Simulation summary

We ran r²SCAN+rVV10 on an O atom (in ClMoO2; bonded to Mo) of reacted MoO2Cl2 (split into ClMoO2 (on O and Ti) and Cl (on Ti)) on bare TiO$_2$ rutile (110) surface (θ = 0.87 nm⁻²) (remark: other products may be lower) and found that its O-Mo bond distance is 1.67 Å and its height above the topmost non-hydrogen atom of the adsorbate-free surface is 2.4 Å.

We ran r²SCAN+rVV10 on an O atom (in ClMoO2; bonded to Mo; one of 2 alike) of the adsorbed product of the step MoO2Cl2 → MoO2Cl* + Cl* on bare Au(111) (coverage 0.86 per nm²) (remark: the real surface's full reconstruction is left out; the product may have lower forms) and found that its O-Mo bond distance is 1.69 Å and its height above the topmost non-hydrogen atom of the adsorbate-free surface is 2.9 Å.

We ran r²SCAN+rVV10 on an O atom (bonded to Mo, and to Ta of the surface) of intact adsorbed MoO2Cl2 on amorphous Ta$_2$O$_5$ surface at a coverage of 4.7 OH per nm² (θ = 0.79 nm⁻²) (remark: one small patch, and a learned potential made the glass; the surface is metastable, as it has a lower form) and found that its O-Mo bond distance is 1.77 Å, its length of the O-Ta bond to the substrate is 2.19 Å and its height above the topmost non-hydrogen atom of the adsorbate-free surface is -1.2 Å.

When an O atom (in ClMoO2; bonded to Mo, and to Ta of the surface; one of 2 alike) of the adsorbed product of the step MoO2Cl2 → MoO2Cl* + Cl* on bare cubic TaN(100), distorted (coverage 0.65 per nm²) is calculated with r²SCAN+rVV10 (remark: the thin slab distorts; the surface is metastable, as it has a lower form; the program warned about the relaxation's electronic state; the product may have lower forms), the O-Mo bond distance is 1.93 Å, the length of the O-Ta bond to the substrate is 1.92 Å and the height above the topmost non-hydrogen atom of the adsorbate-free surface is 1.4 Å.